Calculated properties

With r²SCAN+rVV10, we obtain for RhBiS in P2$_{1}$3 a bulk modulus of 125 GPa.
With DFT (PBEsol), we obtain for the (100) surface of TiTaO4 in I-4m2 a γ$_{surf}$ of 0.93 J/m².
Calculations on Cu$_{3}$CaO$_{4}$ in Pm-3n (temperature: 300) with Boltzmann equation in PET-MAD, on a structure that the potential relaxed and DFT didn't yield an off-diagonal share of the lattice thermal conductivity at 300 K in an MLIP-based BTE calculation of 5.48 %, a 4ph share of the total scattering rate of heat-carrying phonons at 300 K (phonon BTE with an ML potential) of 4.5 %, a thermal-conductivity-weighted median phonon mean free path at 300 K from the BTE with a machine-learning interatomic potential of 32.3 nm, a lattice contribution to the a-axis thermal conductivity at 300 K (MLFF + BTE) of 11.51 W/m·K, a lattice thermal conductivity along the b axis at 300 K from the Boltzmann transport equation with a machine-learning potential of 11.51 W/m·K and a κ$_{L}$ along c at 300 K (MLIP-BTE) of 11.51 W/m·K.
Calculations on FeIr5 in Cmmm with r2SCAN meta-GGA yield a maximum local moment m$_{max}$ of 3.23 μ_B, a magnetic polarization J of 0.00 T, an abs((N_↑ − N_↓)/(N_↑ + N_↓)) at E$_{F}$ of 0.00 % and a min(E$_{non}$-FM) − E$_{FM}$ of -76 meV per magnetic atom.
Calculations on NiMg$_{4}$O$_{5}$ in R-3m with r²SCAN+U yield a mass density of 4.21 g/cm^3.
Calculations on TiGeVO6 in P-421m with r²SCAN+U yield a min(E$_{non}$-FM) − E$_{FM}$ of -5 meV per magnetic atom.
Calculations on Zr$_{2}$Tm in P6/mmm with r2SCAN meta-GGA yield an absolute ratio of negative- to positive-Grüneisen mode contributions to thermal expansion at 300 K, calculated with r²SCAN of 0.00 % and a mean linear thermal expansion coefficient at 300 K within the full quasi-harmonic approximation (r2SCAN) of 8.5 ppm/°C.
With HSE06 hybrid DFT, we obtain for TiZrPb$_{2}$O$_{6}$ in R3m an ε(0) of 134.1. In experiments on PbZr0.5Ti0.5O3 (alloy), the static permittivity is 1800.